{"compound": "MnTeMoO6", "system": "S replacing O (3-fold site) in a sheet, 1/24 substitution", "method": "PBEsol", "remark": "not the ground state", "calculated widest gap near the Fermi level [eV]": 0.699, "calculated gap between filled and empty levels [eV]": 0.699}
{"compound": "Hg2Cd2SeTe3", "space_group": "Pmm2, orthorhombic", "system": "neutral Te vacancy (site 1 of 2), 32-atom supercell", "method": "MS-B86bl", "calculated widest gap near the Fermi level [eV]": 0.711, "calculated gap between filled and empty levels [eV]": 0.711}